A random mixed crystal of Be₀.₂₅Mn₀.₇₅Se (space group #216) was studied in DFT (r2SCAN), where its mean nearest neighbour distances (Be–Se) equals 2.28 Å and its mean nearest neighbour distances (Mn–Se) equals 2.52 Å.

The (112) surface of Cu4TiSe4 (space group I-42m) (ending in 4 Cu over 4 Se, from the bulk band edges) was studied in hybrid DFT (HSE06), where its electron affinity equals 3.72 eV.